Calculations on a (100) slab of PtPb2 (I4/mcm, No. 140) with PET-MAD (on structures that it relaxed, not DFT) yield a MLIP activation barrier Ea for H2S dissociation from the gas phase at MLIP-optimized geometries of 0.00 eV and a ΔE‡(H2S* dissociation, MLIP//MLIP) of 0.25 eV.